First-principles data

crystal, system, functional, remark, result
Cl/Si(001)-(2×1), "reaction Si2H6(g) + Cl* → SiH3* + SiH3Cl(g) (exchange with a surface group; the two bonds swap partners) at a surface Ge atom next to Si, 2.36 nm² surface cell", transition-state theory on RPBE//r2SCAN+rVV10, not checked against measurements, "log10 of the rate of crossing the barrier in s⁻¹ (from the gas at 1 Torr, per free site, 400 °C) -22.3; log10 of the rate of crossing the barrier in s⁻¹ (from the gas at 1 Torr, per free site, 600 °C) -16.8; log10 of the rate of crossing the barrier in s⁻¹ (from the gas at 1 Torr, per free site, 800 °C) -13.4; log10 of the rate of crossing the barrier in s⁻¹ (from the gas at 1 Torr, per free site, 1000 °C) -11.0"
H-terminated Si(001)-(2×1) except at the reaction site, "reaction SiCl4(g) → SiCl3* + Cl* (dissociative adsorption) at the two atoms of one dimer (bare Si and bare Si), 2.36 nm² surface cell", transition-state theory on RPBE//r2SCAN+rVV10, r2SCAN+rVV10 missed its lab check on barriers, "log10 of the rate of crossing the barrier in s⁻¹ (from the gas at 1 Torr, per free site, 400 °C) -4.0; log10 of the rate of crossing the barrier in s⁻¹ (from the gas at 1 Torr, per free site, 600 °C) -2.7; log10 of the rate of crossing the barrier in s⁻¹ (from the gas at 1 Torr, per free site, 800 °C) -1.8; log10 of the rate of crossing the barrier in s⁻¹ (from the gas at 1 Torr, per free site, 1000 °C) -1.2"
"alpha-cristobalite SiO2 (101) surface, single silanol coverage 4.9 /nm²", "reaction O-ZrCl3* + NH3 → O-ZrCl2(NH2)* + HCl (co-reactant's ligand exchange; following O-H* + ZrCl4 → O-ZrCl3* + HCl; the grafted Zr is bonded to one O and one OH of the surface), 1.63 nm² surface cell", transition-state theory on HSE06-D3(BJ)//r2SCAN+rVV10, r2SCAN+rVV10 missed its lab check on barriers; the products lie above the transition state, "log10 of the rate of crossing the barrier in s⁻¹ (from the gas at 1 Torr, per free site, 300 °C) -2.6; log10 of the rate of crossing the barrier in s⁻¹ (from the gas at 1 Torr, per free site, 400 °C) -1.7; log10 of the rate constant of crossing the barrier in s⁻¹ (from the adsorbed state, 100 °C) -9.0; log10 of the rate constant of crossing the barrier in s⁻¹ (from the adsorbed state, 200 °C) -4.3; log10 of the rate constant of crossing the barrier in s⁻¹ (from the adsorbed state, 300 °C) -1.2; log10 of the rate constant of crossing the barrier in s⁻¹ (from the adsorbed state, 400 °C) 1.0"
H-terminated Ge(110), "reaction Ge2H6(g) + H* → GeH3* + GeH4(g) (exchange with a surface group; the molecule's Ge atom gives one of its own H atoms to the leaving group, and takes the surface's) at a surface Ge atom, 1.36 nm² surface cell", transition-state theory on ωB97M-V//r2SCAN+rVV10 with a CCSD(T) cluster correction, not checked against measurements, "log10 of the rate of crossing the barrier in s⁻¹ (from the gas at 1 Torr, per free site, 300 °C) -9.1; log10 of the rate of crossing the barrier in s⁻¹ (from the gas at 1 Torr, per free site, 400 °C) -7.2; log10 of the rate of crossing the barrier in s⁻¹ (from the gas at 1 Torr, per free site, 500 °C) -5.8; log10 of the rate constant of crossing the barrier in s⁻¹ (from the adsorbed state, 300 °C) -1.1; log10 of the rate constant of crossing the barrier in s⁻¹ (from the adsorbed state, 400 °C) 1.1; log10 of the rate constant of crossing the barrier in s⁻¹ (from the adsorbed state, 500 °C) 2.6"